Computed values

Within rev-vdW-DF2, a Bi dopant on a Sn site in HfTaSn<sub>2</sub>S<sub>8</sub> (C2/m) (substituted fraction x = 1/4) is found to have a density of states within about 0.4 eV of the Fermi level of 0.310 states/eV per atom. Within HSE06 hybrid DFT, LuInO3 (Pnma) is found to have a calculated widest gap near the Fermi level of 4.097 eV and a calculated gap between filled and empty levels of 4.097 eV. NbAu<sub>4</sub> (I4/m) was studied in PET-OMat-S (machine-learned potential), where its shear modulus (Hill average) equals 32.15 GPa, its Young's modulus (Hill average) equals 89.94 GPa, its elastic constant C11 equals 176.2 GPa, its elastic constant C12 equals 128.2 GPa, its elastic constant C13 equals 137.6 GPa and its elastic constant C33 equals 174.8 GPa. A Ce dopant on a Gd site (site 2 of 3) in B-type gadolinium oxide (substituted fraction x = 1/12) was studied in PET-OMat-S (machine-learned potential), where its substitution energy equals 0.28 eV. Within DFT-LDA, a neutral O vacancy (next to 2 Ti) in tetragonal perovskite barium titanate (30-atom supercell) (remark: doubtful: the moment doesn't fit the electron count, so bands are partly filled on this k-mesh) is found to have a net spin moment of the cell of 1.038 μB and a largest spin moment on one atom of 0.261 μB. Within HSE06 hybrid DFT, a (110)-oriented surface of BaCaZn (P4/nmm) (d<sub>slab</sub> = 10.9 Å) is found to have a work function of 2.54 eV. A (100)-oriented surface of TiNiAs (Pnma) (d<sub>slab</sub> = 12.3 Å) was studied in r2SCAN meta-GGA, where its mean distance to the nearest neighbour equals 2.387 Å, its distance between the film's outermost nuclei equals 11.23 Å and its shortest distance between two atoms equals 2.205 Å. A (010)-oriented surface of V<sub>3</sub>C (Pnma) (d<sub>slab</sub> = 6.5 Å) was studied in r2SCAN+rVV10, where its surface energy equals 3.45 J/m2. A (11-20)-oriented surface of MnFe<sub>4</sub>Co (P3m1) (d<sub>slab</sub> = 4.9 Å) was studied in DFT (PBEsol) (remark: doubtful: the cells may differ in a second way, such as a distortion that only some of them made, so their differences needn't come from the stated change), where its work function equals 4.18 eV. ordered NbW<sub>0.5</sub>Mo<sub>0.5</sub>Se<sub>4</sub> (P-6m2) was studied in GFN1-xTB (tight binding), where its density of states within about 0.4 eV of the Fermi level equals 0.568 states/eV per atom. Within r2SCAN+D3(BJ), a neutral S self-interstitial in ordered Ta<sub>0.5</sub>Nb<sub>0.5</sub>MoS<sub>4</sub> (Pmm2) (relative to the pure elements, supercell of 24 atoms) is found to have a formation energy of 2.03 eV. ordered Zr<sub>0.5</sub>Ti<sub>0.5</sub>Pd (P4/mmm) was studied in r2SCAN meta-GGA, where its bulk modulus equals 152 GPa. A (110)-oriented surface of V<sub>2</sub>Ru<sub>2</sub>Ga (Cmcm) (d<sub>slab</sub> = 8.9 Å) was studied in r2SCAN meta-GGA, where its work function equals 3.79 eV. An Ag dopant on a Ti site (site 1 of 8) in Ti<sub>2</sub>Ta (P2<sub>1</sub>/m) (substituted fraction x = 1/32) was studied in r2SCAN+SOC (remark: doubtful: it includes the strain energy of another functional's geometry), where its substitution energy equals 0.26 eV. La3Au2Si4 (C2/m) was studied in v2-sregTM, where its calculated band gap equals 0.00 eV. Within r2SCAN meta-GGA, a (110)-oriented surface of Pt<sub>5</sub>Cu (P4/mmm) (d<sub>slab</sub> = 7.8 Å) is found to have a mean distance to the nearest neighbour of 2.662 Å, a distance between the film's outermost nuclei of 5.798 Å and a shortest distance between two atoms of 2.597 Å. An As dopant on an O site in cubic perovskite barium zirconate (substituted fraction x = 1/24) was studied in r2SCAN meta-GGA, where its net spin moment of the cell equals 1 μB and its largest spin moment on one atom equals 0.423 μB. Within DFT (PBEsol), a (110)-oriented surface of TiNiAg (I4mm) (d<sub>slab</sub> = 13.4 Å) is found to have a surface energy of 1.79 J/m2. Within r2SCAN meta-GGA, BeZnS<sub>2</sub> (Pmc2<sub>1</sub>) is found to have a formation energy of -1.09 eV/atom. Within HISS, a (010)-oriented surface of V<sub>3</sub>B<sub>4</sub> (Immm) (d<sub>slab</sub> = 4.5 Å) is found to have a work function of 4.62 eV. Within HSE06 hybrid DFT, the (10-10) surface of SrPd2Al (R-3m) (10.0 Å film) is found to have a work function of 3.26 eV. Within DFT (PBEsol), the (110) surface of Cs2ThH2S4 (P-1) (9.8 Å film) is found to have an ionization energy of 4.63 eV. Neutral Te on the Hg site (site 2 of 5) in CdHg<sub>5</sub>STe<sub>5</sub> (Cm) (relative to the pure elements, supercell of 36 atoms) was studied in DFT-LDA (remark: doubtful: it includes the strain energy of another functional's geometry), where its formation energy equals 1.52 eV. CrCoPt2 (I4/mmm) was studied in DFT (PBEsol) (remark: not the ground state), where its net magnetic moment equals 0.75 μB/atom.